Simulation summary

* orthorhombic Mg6NiFeO8 (magnesium nickel iron oxide) (Pmmm, No. 47): r²SCAN+U shifted to the HSE06 gap E_onset (direct absorption, α = 1/μm) 4.51 eV, computed optical absorption onset relative to E_g 1.27 eV, E_onset (direct absorption, α = 10/μm) 4.65 eV, absorption coefficient at 589 nm from direct transitions 0.00 per μm, ideal PCE at 0.5 μm absorber thickness (direct transitions only) 0.2 %
* orthorhombic Cs2Mn3Te4 (cesium manganese telluride) (Ibam, No. 72): r²SCAN+rVV10 shortest Mn–Te bond length 2.71 Å, shortest Cs–Te bond length 3.89 Å
* orthorhombic SrAsF5 (Pbcm, No. 57): DFT (r2SCAN) C11 64.2 GPa, C12 27.9 GPa, C13 31.5 GPa, C22 60.5 GPa, C23 27.2 GPa, C33 71.1 GPa
* monoclinic CsCaTiCl6 (cesium calcium titanium chloride) (C2, No. 5): r²SCAN+U+rVV10 shifted to the HSE06 gap n (λ = 589 nm, E at 36° to c) 1.66, n(589 nm) at 37° from the a axis 1.68, refractive index for 589 nm light polarised parallel to the b-axis 1.69
* tetragonal ScRu2Ga intermetallic (P4/mmm, No. 123): DFT (r2SCAN) ε_2^inter(0.5 eV) 60, ε_2^inter(0.75 eV) 27, ε_2^inter(1 eV) 20, ε_2^inter(1.25 eV) 19, ε_2^inter(1.5 eV) 15, ε_2^inter(2 eV) 7.8
* orthorhombic YNbIr2Sb2 (yttrium niobium iridium antimonide) (Pmn21, No. 31): DFT (r2SCAN) B/G 2.12, longitudinal wave speed c_L 4.71 km/s, transverse elastic wave velocity v_t 2.54 km/s, average sound velocity 2.83 km/s, Debye temperature 303 K, minimum lattice thermal conductivity κ_min 0.70 W/mK
* Ca3MgSi2O8 (C2/c): DFT (r2SCAN) ΔH_f -3.25 eV per atom; vs lab value: Ca3MgSi2O8 (merwinite, P21/c): formation enthalpy -4567.7 kJ/mol (298 K)
* BaLaCuSe2S (Cmcm): r²SCAN+rVV10 shifted to the HSE06 gap computed optical absorption onset relative to E_g 0.63 eV, E_onset (direct absorption, α = 10/μm) 3.58 eV, absorption coefficient at 589 nm from direct transitions 0.00 per μm, ideal PCE at 0.5 μm absorber thickness (direct transitions only) 7.8 %